{"compound": "rhombohedral MgBr2 (magnesium bromide)", "space_group": "R-3m, no. 166", "method": "r²SCAN+rVV10", "Mg–Br nearest-neighbor distance [Å]": 2.67}
{"compound": "tetragonal Y2CoAl8", "space_group": "P4/mmm, no. 123", "method": "r²SCAN", "Co–Al nearest-neighbor distance [Å]": 2.46, "distance between nearest aluminum atoms [Å]": 2.56, "Y–Al nearest-neighbor distance [Å]": 2.97}
{"compound": "Sc5Sb2", "space_group": "Cmcm", "method": "r²SCAN", "Sc–Sb nearest-neighbor distance [Å]": 2.93, "distance between nearest scandium atoms [Å]": 3.00}
{"compound": "rhombohedral CoRhTe6", "space_group": "R-3, no. 148", "method": "r²SCAN", "Co–Te nearest-neighbor distance [Å]": 2.55, "Rh–Te nearest-neighbor distance [Å]": 2.65}
{"compound": "rhombohedral ordered Zr0.5Ti0.5Ni", "space_group": "R-3m, no. 166", "method": "r²SCAN", "Ti–Ni nearest-neighbor distance [Å]": 2.47, "Zr–Ni nearest-neighbor distance [Å]": 2.65}
{"compound": "tetragonal Ca2Ag4Zn3Ga", "space_group": "P-4m2, no. 115", "method": "r²SCAN", "Ag–Zn nearest-neighbor distance [Å]": 2.54, "Ag–Ga nearest-neighbor distance [Å]": 2.64, "Ca–Ag nearest-neighbor distance [Å]": 3.23}
{"compound": "tetragonal Hf2NbAl", "space_group": "P4/mmm, no. 123", "method": "r²SCAN", "Hf–Nb nearest-neighbor distance [Å]": 2.92, "Hf–Al nearest-neighbor distance [Å]": 2.95}
{"compound": "monoclinic Sn6As5", "space_group": "C2/m, no. 12", "method": "r²SCAN+rVV10", "Sn–As nearest-neighbor distance [Å]": 2.77}
{"compound": "orthorhombic Ir2CoSi", "space_group": "Cmcm, no. 63", "method": "r²SCAN", "Ir–Si nearest-neighbor distance [Å]": 2.39, "Co–Si nearest-neighbor distance [Å]": 2.58}
{"compound": "orthorhombic TlBa2Cu2CmO7", "space_group": "Pmm2, no. 25", "method": "r²SCAN", "Cu–O nearest-neighbor distance [Å]": 1.95, "Tl–O nearest-neighbor distance [Å]": 2.11, "d_NN(Cm–O) [Å]": 2.46, "Ba–O nearest-neighbor distance [Å]": 2.63}
{"compound": "monoclinic VNi4Ge", "space_group": "C2/m, no. 12", "method": "r²SCAN", "Ni–Ge nearest-neighbor distance [Å]": 2.47, "V–Ni nearest-neighbor distance [Å]": 2.47}
{"compound": "Pb5GeBr12", "space_group": "C2/m", "method": "r²SCAN+rVV10", "Ge–Br nearest-neighbor distance [Å]": 2.84, "Pb–Br nearest-neighbor distance [Å]": 3.02}
{"compound": "AgPt4Se8", "space_group": "F-43m", "method": "r²SCAN", "Pt–Se nearest-neighbor distance [Å]": 2.51, "Ag–Se nearest-neighbor distance [Å]": 2.58}
{"compound": "monoclinic Rh2SeSBr2", "space_group": "Cm, no. 8", "method": "r²SCAN+rVV10", "Rh–S nearest-neighbor distance [Å]": 2.31, "Rh–Se nearest-neighbor distance [Å]": 2.40, "Rh–Br nearest-neighbor distance [Å]": 2.59}
{"compound": "LaEuPd4Si4", "space_group": "P4/mmm", "method": "r²SCAN", "distance between nearest silicon atoms [Å]": 2.41, "Pd–Si nearest-neighbor distance [Å]": 2.47, "Eu–Si nearest-neighbor distance [Å]": 3.25, "La–Si nearest-neighbor distance [Å]": 3.25}
{"compound": "triclinic C26H20N6", "space_group": "P-1, no. 2", "method": "r²SCAN+rVV10", "C–H nearest-neighbor distance [Å]": 1.08, "C–N nearest-neighbor distance [Å]": 1.17, "distance between nearest carbon atoms [Å]": 1.33}